Calculated properties

## ScTiCo4Al2 in P4/mmm
r²SCAN+SOC results
density of states within about 0.2 eV of the Fermi level: 0.416 states/eV per atom
largest spin moment on one atom: 0.517 μB
largest orbital moment on one atom, in size: 0.008 μB